First-principles data

formula & symmetry & system & theory & DOS within ~0.2 eV of E_F [states/eV per atom] & energy relative to the unstrained structure [meV/atom] & average in-plane stress (tensile positive) [GPa] \\
\hline
monoclinic Hf2 Ni1 Sb1 Ti4 & Pm & +0.8% biaxial strain in the (100) plane & r²SCAN & 0.926 & 1.769 & 1.918 \\